Formula  Symmetry  Method  Specific surface energy [J/m²]
(031)-oriented SnZnAg2Se2S2 surface  C2  r2SCAN+rVV10  0.6
(301)-oriented Hg8Cs surface  I4/mmm  r²SCAN  0.1